DFT results

## monoclinic Hf0.5Zr0.5O2, space group P21/c, doped with gallium (6.25% of cation sites) and containing 1.56% compensating oxygen vacancies, εxx = εyy = +2% referred to the polar phase's (111) plane, this phase's own lowest-energy orientation, one SQS realization, Hf15Zr15Ga2O63
r²SCAN+rVV10 results
remark: not checked against measurements
smallest of the three pseudocubic lattice parameters: 4.953 Å
intermediate edge length of the pseudocubic cell: 5.120 Å
length of the longest pseudocubic cell edge: 5.284 Å

## antipolar orthorhombic ZrO2 (space group Pbca) in which gallium substitutes for 6.25% of the cations and fluorine for 3.12% of the anions, fully relaxed, single Zr30Ga2O62F2 SQS
r²SCAN results
remark: not checked against measurements
smallest of the three pseudocubic lattice parameters: 5.030 Å
intermediate edge length of the pseudocubic cell: 5.095 Å
length of the longest pseudocubic cell edge: 5.256 Å